First-principles data

r²SCAN predicts that an IrPrSn₂(103) slab in Immm has an electron work function of 3.92 eV. r²SCAN predicts that a Ni₅Rh₄(101) slab in I4/mmm has an electron work function of 4.68 eV. r²SCAN gives a Sc₆Se₃Te(103̄) slab in P2₁/m an electron work function of 3.24 eV. r²SCAN predicts that a GeNi₃Ta₂(112̄2) slab in P6₃/mmc has an electron work function of 4.42 eV. r²SCAN predicts that the (221) surface of Ti2NbGa in Cmcm has an electron work function of 4.30 eV. r2SCAN+rVV10 gives a Cu₂Pd₃Sr(101̄0) slab in P6/mmm an electron work function of 2.89 eV. r²SCAN gives a N₃Ti₄(101̄4) slab in R3̄m an electron work function of 3.08 eV. r²SCAN gives the (201) surface of Ta2VB2 in P4/mbm an electron work function of 4.52 eV. r²SCAN predicts that a B₂Ni₅(311) slab in C2/c (no spin) has an electron work function of 5.04 eV. r2SCAN+rVV10 predicts that a B₆V₅(131) slab in Cmmm has an electron work function of 4.74 eV. r²SCAN predicts that a Ca₂Ga₃(112) slab in Immm has an electron work function of 3.49 eV. r²SCAN predicts that a Heusler InNi₂Sc(221) slab (no spin) has an electron work function of 3.64 eV. GGA-PBEsol gives a S₂Sc₄Te(023) slab in Cmcm an electron work function of 3.17 eV. r²SCAN predicts that the (110) surface of LaFe2AsN in Cmcm has an electron work function of 2.48 eV. r²SCAN predicts that an IrMgNi(211) slab in Imma has an electron work function of 4.31 eV. r²SCAN predicts that a CoFePt₂(221) slab in P4/mmm has an electron work function of 4.57 eV.